First-principles data

BeGa2SiN4 (I-42m)
functional: PET-OMAD-S (machine-learned potential)
C44: 166.9 GPa
polycrystalline Poisson's ratio ν (Hill average): 0.244
aggregate compressional wave velocity VP: 8.615 km s⁻¹
shear sound speed (polycrystalline): 5.016 km s⁻¹
Debye temperature ΘD from the average sound velocity: 773.5 K

AgYScAl (F-43m)
functional: HSE
C44: 52.16 GPa
polycrystalline Poisson's ratio ν (Hill average): 0.281
aggregate compressional wave velocity VP: 4.980 km s⁻¹
shear sound speed (polycrystalline): 2.746 km s⁻¹
Debye temperature ΘD from the average sound velocity: 324.2 K

TlCu3S2 (P-3m1)
functional: PET-OMAD-S (machine-learned potential)
C44: 18.64 GPa
polycrystalline Poisson's ratio ν (Hill average): 0.288
aggregate compressional wave velocity VP: 2.359 km s⁻¹
shear sound speed (polycrystalline): 1.288 km s⁻¹
Debye temperature ΘD from the average sound velocity: 153.3 K

TiNbVW (F-43m)
functional: GGA-PBEsol
C44: 43.37 GPa
polycrystalline Poisson's ratio ν (Hill average): 0.381
aggregate compressional wave velocity VP: 5.118 km s⁻¹
shear sound speed (polycrystalline): 2.245 km s⁻¹
Debye temperature ΘD from the average sound velocity: 302.8 K

ordered Ge0.4375Sn0.5625 (P3m1)
functional: GGA-PBEsol
C44: 23.14 GPa
polycrystalline Poisson's ratio ν (Hill average): 0.268
Vickers hardness (empirical model): 4.188 GPa
aggregate compressional wave velocity VP: 3.963 km s⁻¹
shear sound speed (polycrystalline): 2.231 km s⁻¹
Debye temperature ΘD from the average sound velocity: 239.5 K

Sc2ZrIn (P4/mmm)
functional: PET-OMAD-S (machine-learned potential)
remark: doubtful: it relaxed to a cell whose proportions differ from the given one's by over 8%
C44: 55.15 GPa
polycrystalline Poisson's ratio ν (Hill average): 0.303
aggregate compressional wave velocity VP: 4.367 km s⁻¹
shear sound speed (polycrystalline): 2.321 km s⁻¹
Debye temperature ΘD from the average sound velocity: 274.6 K

Ti2MoB2 (P4/mbm)
functional: PET-MAD-S 1.6 (machine-learned potential)
C44: 136.3 GPa
polycrystalline Poisson's ratio ν (Hill average): 0.204
aggregate compressional wave velocity VP: 7.860 km s⁻¹
shear sound speed (polycrystalline): 4.790 km s⁻¹
Debye temperature ΘD from the average sound velocity: 696.6 K

In5AlAs3Sb3 (P3m1)
functional: GGA-PBEsol
C44: 21.08 GPa
polycrystalline Poisson's ratio ν (Hill average): 0.297
Vickers hardness (empirical model): 3.548 GPa
aggregate compressional wave velocity VP: 3.873 km s⁻¹
shear sound speed (polycrystalline): 2.083 km s⁻¹
Debye temperature ΘD from the average sound velocity: 221.7 K